First-principles data

Crystal, System, Functional, Copper–iodine Wiberg bond order (WBO), Minimum Cu–water Wiberg bond order, max. WBI(Cu–OH2)
aqueous [CuI(H2O)4]⁺, "square pyramidal, doublet", ωB97M-V/SMD//B3LYP-D4 with no outer waters, 0.46, 0.07, 0.19